Simulation summary

## MnNb8(100) surface (I4/mmm, No. 139), 4.8 Å film
optB88-vdW results
WF: 3.31 eV

## barium pentatitanate (BaTi5O11) (P21/c, No. 14), neutral Ti-site vacancy (site 3 of 5), 68-atom cell
GGA-PBEsol results
calculated largest eigenvalue gap in the neighborhood of the Fermi level: 2.253 eV
calculated HOMO-LUMO gap: 0.000 eV

## AuBa2Sb, (110)-oriented slab, about 12 Å thick (on the ordered crystal's own axes), with P for the outermost Sb
MS0 results
ionization potential (IP): 2.86 eV

## Mg2YBiO6 (R3), neutral Y-on-Mg antisite (site 1 of 2), 40-atom cell
r²SCAN results
avg. 1NN radial relaxation around the defect (+ outward, − inward): 0.091 angstrom
displacement d_max of the most displaced host atom: 0.165 angstrom

## HfRuSi (Pnma), (100) surface, 6.4 Å film
r²SCAN results
D(E) averaged from about 0.2 eV below to about 0.2 eV above E_F: 0.795 states/eV per atom

## AlAu3Pd4 (I4/mmm, No. 139)
PET-OMat-S (machine-learned potential) results
remark: without LO-TO splitting
top zone-centre optical mode: 213 1/cm

## U4O8Br3Cl, sheet
r²SCAN results
remark: doubtful
ionization potential (IP): 6.77 eV

## NiCu3Te4 (P-43m, No. 215)
GGA-PBEsol results
D(E) averaged from about 0.4 eV below to about 0.4 eV above E_F: 0.683 states/eV per atom

## Cd3MgSe4 (P-43m, No. 215), P-on-Se substitution, 1 in 16
GGA-PBEsol results
calculated largest eigenvalue gap in the neighborhood of the Fermi level: 0.913 eV
calculated HOMO-LUMO gap: 0.000 eV

## VTaGe(010) surface (Pnma, No. 62), 6.8 Å film
HSE results
calculated bandgap: 0.00 eV

## SnTi2Ca2O8(110) surface (C2/m, No. 12), 15.8 Å film
SevenNet-0 (machine-learned potential) results
specific surface energy: 0.74 J/m^2

## Ir2Sc4Si(11-20) surface (R-3m, No. 166), 11.3 Å film
vdW-DF-cx results
D(E) averaged from about 0.2 eV below to about 0.2 eV above E_F: 0.649 states/eV per atom

## SnGeTe2 (Fdd2), (100) surface, 10.8 Å film
DFT-LDA results
remark: doubtful: it includes the strain energy of another functional's geometry
specific surface energy: 0.49 J/m^2

## Cu7Ni2 (P-31m, No. 162), neutral Cu-site vacancy (next to 10 Cu and 2 Ni), 27-atom cell, Ni-rich
BEEF-vdW results
remark: doubtful: it includes the strain energy of another functional's geometry
formation enthalpy: 0.87 eV

## VHf3S4Se4 (Pm, No. 6), 2D form, 1 layer
DFT-LDA results
D(E) averaged from about 0.2 eV below to about 0.2 eV above E_F: 0.465 states/eV per atom
spin polarization around the Fermi energy: 89.49 %
maximum local spin moment: 1.028 Bohr magnetons

## AlTi3C (R-3m, No. 166), Cd-on-Al substitution, 1 in 7
HSE results
D(E) averaged from about 0.4 eV below to about 0.4 eV above E_F: 0.434 states/eV per atom

## MoWSe4 (R3m, No. 160), neutral Mo-on-Se antisite defect (site 4 of 4), 24-atom cell, from the pure elements
DFT-LDA results
remark: doubtful: it includes the strain energy of another functional's geometry
formation enthalpy: 5.46 eV

## Zn2Mg2Sr(100) surface (I4/mmm, No. 139), 11.0 Å film
r²SCAN results
WF: 3.32 eV

## BaPt2As (I-42d)
HSE results
remark: doubtful: it includes the strain energy of another functional's geometry
enthalpy of formation: -0.97 eV/atom

## Bi4In2Ba3, (010)-oriented slab, about 7 Å thick (on the ordered crystal's own axes), with Ga for the outermost In
HSE results
calculated min. direct gap: 0.587 eV

## VMoN2 (P-6m2), (11-20) surface, 5.6 Å film
r²SCAN results
D(E) averaged from about 0.2 eV below to about 0.2 eV above E_F: 0.663 states/eV per atom

## NaAlAsO4F (C2/c), (010) surface, 8.5 Å film
HSE results
electron affinity: 3.61 eV

## ilmenite-type ZnSiO3 (R-3)
HSEsol results
calculated largest eigenvalue gap in the neighborhood of the Fermi level: 5.921 eV
calculated HOMO-LUMO gap: 5.921 eV

## ZnCd4SSe4 (R3m, No. 160)
Stillinger-Weber (force field) results
remark: without LO-TO splitting
top zone-centre optical mode: 363 1/cm